DFT results

compound & system & theory & remark & result \\
\hline
a-In–Ga–Zn–O with cation ratio In:Ga:Zn = 2:2:1 & O atom (of a hydroxyl; neighbours Ga at 1.91 Å (which has 5 O), Zn at 2.08 Å (5 O); H at 0.971 Å; 0.97 Å from the defect) at interstitial H (charge +1; as a hydroxyl; nearest metals Ga at 2.4 Å, Zn at 2.5 Å, Ga at 2.5 Å, Ga at 2.8 Å and In at 2.9 Å) & HSE06 ΔSCF on r2SCAN geometries & a learned potential made the glass; includes a lasting rearrangement of the glass; without the cell's charged background, about 0.2 eV higher per unit of positive charge & core-electron binding energy shift ΔCEBE of O 1s from the O mean in the defect-free film 0.94 eV \\
pristine α-Al2O3(0001) & O atom (bonded to C and Ti) of intact adsorbed Ti(OiPr)4, adsorbed at an areal density of 0.73/nm² & PBEsol ΔSCF on r2SCAN+rVV10 geometries & not checked against measurements & core-level O 1s binding-energy shift (relative to O bonded to C and Ti in gaseous Ti(OiPr)4) -0.28 eV \\